Crystal & Symmetry & Functional & Result \\
\hline
Y2SiO7C & P-1 & r2SCAN meta-GGA & Fröhlich electron-phonon coupling parameter for holes 8.00; average longitudinal optical (LO) phonon energy 65 meV \\
ordered PbZr0.5Ti0.5O3 & P4mm & r2SCAN meta-GGA & linear strain along a (%) per 1% increase in volume 0.09; percent expansion of the c axis for 1% volume expansion 0.82 \\